According to GGA-PBEsol, La2Au2CuPt3 (Cm) (+2.4% biaxial strain in the (001) plane, other dimensions held) has a theoretical band gap E_g of 0.00 eV.

According to r²SCAN, MgIrRuFeC (Pmmm) (remark: not the ground state) has a density of electronic states g(E) within roughly 0.2 eV on either side of the Fermi level of 0.491 states/eV per atom, a spin polarization near the Fermi level of -61.25 %, a Voigt–Reuss–Hill shear modulus of 86.77 GPa, a Young's modulus (Voigt–Reuss–Hill average) of 228.7 GPa, a largest single-site spin moment (m_max) of 2.706 Bohr magnetons and a Poisson's ratio (Voigt–Reuss–Hill average) of 0.318.

According to mBJ, NaMnPO5 (P-1) (+4.5% shear strain between [001] and [010]) has a largest single-site spin moment (m_max) of 2.399 Bohr magnetons.

According to GGA-PBEsol, Co5GaC2 (Immm) (-0.5% biaxial strain in the (001) plane) (remark: doubtful) has a magnetic moment of 0.00 μB/atom.

According to r²SCAN, Hf6CrSn2 (P-62m) (+3.6% biaxial strain in the (10-10) plane, other dimensions held) has a mean NN distance of 2.838 Å, a shortest Cr nearest-neighbour distance of 2.603 Å and a longest Cr bond length in the first coordination shell of 2.668 Å.

According to r²SCAN, InGa2BSb4 (R3m) (at 4 GPa) has a volumetric change of -6.116 %.

According to GGA-PBEsol, MgCd2Sc6Pb3 (C2/m) has an average volume per atom of 22.1 Å³/atom.

At the HISS level, VCo3 (P63/mmc) (-2% biaxial strain in the (10-10) plane) shows a theoretical band gap E_g of 0.00 eV.

According to r²SCAN, Cu2Ni3Sn2 (C2/m) (at 3 GPa) has a theoretical band gap E_g of 0.00 eV.

According to RPA@r²SCAN, Al2CF2 (R-3m) has an enthalpy of formation of -1.89 eV atom⁻¹.

According to OFR2, Li2AgAsI6 (R-3) has a reciprocal of the direction-averaged inverse hole effective mass of 0.564 m₀.

According to r²SCAN, Lu3Si5N9O (Pbcm) (remark: without LO-TO splitting) has a highest phonon wavenumber at q = 0 (without LO–TO splitting) of 1197 cm⁻¹.

At the PBEsol+SOC level, Cs2LiOsC6N6 (Fm-3m) shows a density of electronic states g(E) within roughly 0.4 eV on either side of the Fermi level of 0.301 states/eV per atom.

According to GGA-PBEsol, ordered GaTe0.5S0.5 (P4/mmm) (at 4 GPa) has an average volume per atom of 20.1 Å³/atom.

According to r²SCAN, Ir2Cu4Al (C2/m) has a density of electronic states g(E) within roughly 0.2 eV on either side of the Fermi level of 0.342 states/eV per atom.

At the r²SCAN level, PbSn2ZnTe4 (P4mm) (at 4 GPa) shows a density of electronic states g(E) within roughly 0.2 eV on either side of the Fermi level of 0.187 states/eV per atom.

According to optB86b-vdW, C6H8N2O2 (P21/c) (at 8 GPa) has an effective mass of electrons of 2.09 m₀.

At the r²SCAN level, MnZn3Pt12 (Im-3m) shows an average volume per atom of 14.8 Å³/atom.

At the r²SCAN level, TaNiSi2 (Cmcm) shows an enthalpy of formation of -0.31 eV atom⁻¹.

According to BLYP, AgCu4NiSn2 (Pm) (remark: doubtful: it includes the strain energy of another functional's geometry) has an enthalpy of formation of 0.18 eV atom⁻¹.

According to v2-sregTM, MoMn3Pd12 (P4/mmm) has a density of electronic states g(E) within roughly 0.4 eV on either side of the Fermi level of 0.793 states/eV per atom, a spin polarization near the Fermi level of 6.63 % and a largest single-site spin moment (m_max) of 4.011 Bohr magnetons.

According to HSE, Au2CdGeS4 (Pmn21) (-0.8% biaxial strain in the (100) plane) has a theoretical E_g^dir of 2.310 eV.

At the HLE17 level, ordered GeS1.5Se0.5 (Cm) shows a theoretical band gap E_g of 2.03 eV.

According to MGGAC, SrHg2P2 (P-3m1) has a theoretical band gap E_g of 0.32 eV.